First-principles data

We ran LAK on a 2D sheet of MgFeClBr$_3$ and found that its maximum site-projected spin moment is 3.600 Bohr magnetons. When the neutral Cu$_{i}$ defect in Pb$_6$SSe$_3$Te$_2$ in P3m1 (48-atom supercell, referenced to the pure elements) is calculated with PBEsol (remark: doubtful), the defect formation enthalpy ΔH$_f$ is 0.77 eV. When α-quartz SiO$_2$(0001) surface in P3$_2$21 (16.3 Å thick) is calculated with HSE06@PBE, the electron affinity (EA) is 4.00 eV. When SiO2 (amorphous) is measured, the electron affinity is 0.9 eV (298 K). When the Se$_{I}$ defect (site 2 of 2) in β-BiI (1 in every 12 substituted) is calculated with MACE-MPA-0+D3(BJ) (machine-learned potential), the substitution energy is 0.59 eV.